First-principles data

With PET-OMat-S+D3(BJ) (machine-learned potential), we obtain for BiAsTe3 in Cm a min. optical phonon freq. at Γ (imag. as negative) of 33.87 cm-1.

Calculations on MnRuAl in P4/nmm (on the lattice of MnFeAl) with HSE06 yield a min. optical phonon freq. at Γ (imag. as negative) of -215.3 cm-1.

With r²SCAN, we obtain for Zn2SiO4-III in Pnma a min. optical phonon freq. at Γ (imag. as negative) of 68.03 cm-1.

Calculations on MgV2O6 in C2/m with MACE-MPA-0 (machine-learned potential) yield a min. optical phonon freq. at Γ (imag. as negative) of 79.13 cm-1.

With r²SCAN, we obtain for ordered MgS0.2Se0.8 in R3m a min. optical phonon freq. at Γ (imag. as negative) of 38.26 cm-1, an average electronic part of the relative permittivity of 4.152, a polarization-averaged long-wavelength refractive index of 2.038 and a birefringence n∥ − n⊥ relative to the optic axis of -0.002.

Calculations on LiK2BiF6 in R-3 with WC yield a min. optical phonon freq. at Γ (imag. as negative) of -39.01 cm-1.

With PET-MAD-S 1.6 (machine-learned potential), we obtain for NbPt in Amm2 (-0.5% uniaxial strain along [001]) a min. optical phonon freq. at Γ (imag. as negative) of 82.03 cm-1.

Calculations on Tl2NaIrF6 in Fm-3m with GGA-PBEsol yield a min. optical phonon freq. at Γ (imag. as negative) of 13.61 cm-1, an average electronic part of the relative permittivity of 3.309, a polarization-averaged long-wavelength refractive index of 1.819 and a birefringence n∥ − n⊥ relative to the optic axis of 0.000.

Calculations on Nb5Ru in P4/mmm with HSE06 yield a min. optical phonon freq. at Γ (imag. as negative) of 84.40 cm-1.

With PET-MAD-S 1.6 (machine-learned potential), we obtain for ScNi4Au in F-43m (+3.6% uniaxial strain along [111], other dimensions held) a min. optical phonon freq. at Γ (imag. as negative) of 101.5 cm-1.

With HSE06, we obtain for MnAgZnIn in P4mm (remark: doubtful: it relaxed to a cell whose proportions differ from the given one's by over 8%) a min. optical phonon freq. at Γ (imag. as negative) of 69.75 cm-1.

Calculations on Zr2TiS3H3I3 in Cm with MACE-MPA-0+D3(BJ) (machine-learned potential) yield a min. optical phonon freq. at Γ (imag. as negative) of 98.06 cm-1.

Calculations on LaAg2Al2 in I4/mmm with GGA-PBEsol yield a min. optical phonon freq. at Γ (imag. as negative) of 58.66 cm-1.

With Stillinger-Weber (force field), we obtain for Cd4Hg3S6Se in R3m a min. optical phonon freq. at Γ (imag. as negative) of 28.53 cm-1.

Calculations on ordered Ca2PI0.5Br0.5 in P2/m with GGA-PBEsol yield a min. optical phonon freq. at Γ (imag. as negative) of 56.87 cm-1.

With GGA-PBEsol, we obtain for Rb3Al2GaBi3H3 in R3 (+1% uniaxial strain along [1-100]) a min. optical phonon freq. at Γ (imag. as negative) of 45.65 cm-1.

With GGA-PBEsol, we obtain for CaZn in Cmcm a min. optical phonon freq. at Γ (imag. as negative) of 108.9 cm-1.

With r²SCAN, we obtain for K3TaSeTe3 in R3m (+1.6% uniaxial strain along [1-100]) a min. optical phonon freq. at Γ (imag. as negative) of 45.46 cm-1.

Calculations on SnGe3Si6 in I-4m2 (-2% uniaxial strain along [110]) with r²SCAN yield a min. optical phonon freq. at Γ (imag. as negative) of 69.00 cm-1.

With HSE06, we obtain for HfGeS2 in R-3m (on the lattice of HfSnS2) a min. optical phonon freq. at Γ (imag. as negative) of -62.88 cm-1.

Calculations on CdHg2S2Se in R3m with r²SCAN yield a min. optical phonon freq. at Γ (imag. as negative) of 21.01 cm-1.

Calculations on In4Al4NAs7 in R3m with GGA-PBEsol yield a min. optical phonon freq. at Γ (imag. as negative) of 25.51 cm-1.

Calculations on TiTa3Si2 in Fmm2 with HSE06 yield a min. optical phonon freq. at Γ (imag. as negative) of 115.1 cm-1.

With r²SCAN, we obtain for 8H-ZnS in P63mc (-0.8% biaxial strain in the (11-20) plane) a min. optical phonon freq. at Γ (imag. as negative) of 33.52 cm-1, an average electronic part of the relative permittivity of 5.423 and a polarization-averaged long-wavelength refractive index of 2.329. As measured, unstrained ZnS (cubic, F-43m) has an electronic permittivity of 5.1 (298 K). As measured, unstrained ZnS (phase not stated) has a refractive index of 2.35 (at 589 nm, 293 K).

Calculations on Co2AlGe in P4/mmm (on the lattice of Co2AlSi) with SevenNet-0 (machine-learned potential) yield a min. optical phonon freq. at Γ (imag. as negative) of 84.10 cm-1.

Calculations on vacancy-ordered double perovskite Cs2HfCl6 with HSE06 yield a min. optical phonon freq. at Γ (imag. as negative) of 36.14 cm-1.

Calculations on LaAu2Zn2 in I4/mmm (+1% uniaxial strain along [001]) with HSE06 yield a min. optical phonon freq. at Γ (imag. as negative) of 58.29 cm-1.

With r²SCAN, we obtain for NiPt2 in I4/mmm a min. optical phonon freq. at Γ (imag. as negative) of 90.82 cm-1.

Calculations on Rh2CdHg3 in Cmmm with r²SCAN yield a min. optical phonon freq. at Γ (imag. as negative) of 57.65 cm-1.

With HSE06+D3(BJ), we obtain for NbOFBr2 in C2 a min. optical phonon freq. at Γ (imag. as negative) of 49.19 cm-1.

With r²SCAN, we obtain for BaCaBiTaO6 in R3 a min. optical phonon freq. at Γ (imag. as negative) of 88.92 cm-1, an average electronic part of the relative permittivity of 4.873, a polarization-averaged long-wavelength refractive index of 2.207 and a birefringence n∥ − n⊥ relative to the optic axis of -0.067.

Calculations on Pb2Ge3C in Cm (on the lattice of Sn2Ge3C) with GGA-PBEsol yield a min. optical phonon freq. at Γ (imag. as negative) of 25.17 cm-1.